Within r²SCAN, Sr6N2BiP (space group Fm-3m, No. 225) is found to have a Poisson's ratio (Voigt–Reuss–Hill average) of 0.176, a speed of sound (longitudinal, polycrystalline) of 4.691 km/s, an isotropic aggregate VS of 2.942 km/s and a Debye temperature derived from elastic moduli of 320.4 K.

TiO2-II (space group Pbcn, No. 60) was studied in LAK (remark: doubtful: it includes the strain energy of another functional's geometry), where its E_f equals -3.37 eV atom⁻¹. When TiO2 (rutile, P42/mnm) is measured, the formation enthalpy is -944.75 kJ/mol (298.15 K, oxygen combustion calorimetry).

Within r²SCAN, Sn (space group Pm-3m, No. 221) (remark: doubtful) is found to have a density of states within about 0.2 eV of the Fermi energy of 0.550 states/eV per atom and an average band velocity magnitude at EF of 13.61 10⁵ m/s.

Within r²SCAN, NbWCr2N2 (space group P4/nmm, No. 129) (ε_biax = +1.5% in the (100) plane) is found to have a volume of 11.1 Å³/atom.

W3Co3Ge2Si (space group P-62m) was studied in PBEsol, where its volume equals 12.9 Å³/atom.

Within PBEsol, Ba2TiSnO6 (space group Pmm2) is found to have a calculated direct band gap of 2.128 eV.

Pb2ZrSnO6 (space group P4mm, No. 99) was studied in RPBE, where its calculated bandgap equals 2.35 eV.

Within PBE, CuZnInSb2 (space group Pmmm, No. 47) (under an applied pressure of 3 GPa) is found to have a volume of 22.5 Å³/atom.